{"formula": "hexagonal Ta₂V₃Pt", "sg": "P6₃/mmc, #194", "xc": "DFT-r2SCAN", "EFG tensor eigenvalue V_zz for Pt [×10²¹ V/m²]": -7.33, "asymmetry parameter of the electric field gradient at Pt": 0.00}
{"formula": "SrCa2CrF8", "sg": "Pmmm", "xc": "r²SCAN + spin-orbit coupling", "μ_orb of Cr (spins ∥ b) [μ_B]": -0.016}
{"formula": "tetragonal Zr₂AuAl", "sg": "P4/mmm, #123", "case": "gold-197 Mössbauer spectra", "xc": "DFT-r2SCAN", "quadrupolar splitting for Au [mm/s]": -1.46, "EFG tensor eigenvalue V_zz for Au [×10²¹ V/m²]": -13.7, "asymmetry parameter of the electric field gradient at Au": 0.00}
{"formula": "monoclinic Sc₂PtSi₂", "sg": "C2/m, #12", "xc": "DFT-r2SCAN", "spin-wave stiffness constant D [meV Å²]": 512, "micromagnetic exchange stiffness [pJ/m]": 1.2}
{"formula": "triclinic Li₈Nb₂O₉", "sg": "P1̄, #2", "case": "F_O defect, Wyckoff 2i, x = 0.02, y = 0.36, z = 0.86, growth conditions giving the defect its lowest formation energy", "xc": "r²SCAN with HSE06 band edges", "remark": "further charges may be stable", "formation energy with the Fermi level at midgap [eV]": -0.87}
{"formula": "trigonal PbBi₄Te₇", "sg": "P3̄m1, #164", "case": "conduction electrons", "xc": "HSE06 + spin-orbit coupling", "maximum PF/τ at 300 K [×10¹⁰ W/(m K² s)]": 3.8, "maximum PF/τ at 600 K [×10¹⁰ W/(m K² s)]": 10}
{"formula": "cubic Ba₂ScSnO₆", "sg": "Fm3̄m, #225", "xc": "DFT-r2SCAN", "spin-wave stiffness constant D [meV Å²]": 776, "micromagnetic exchange stiffness [pJ/m]": 2.2}
{"formula": "Al17O21N3", "sg": "P1", "xc": "DFT-r2SCAN", "percent of the area under the Raman spectrum due to the strongest band": 7}